Calculated properties

Compound & Space group & Method & Result \\
\hline
Ga2 Sb1 Se3 Te1 & Cm & PET-MAD-S 1.6 (machine-learned potential) & formation energy -0.39 eV per atom \\
MgCd2ZnS4 & P-42m & r2SCAN meta-GGA & electron effective mass 0.20 electron masses \\